Calculated properties

When cubic CuZr2S4 (space group Fd-3m) is calculated with r2SCAN+rVV10, the formation enthalpy is -1.6 eV per atom.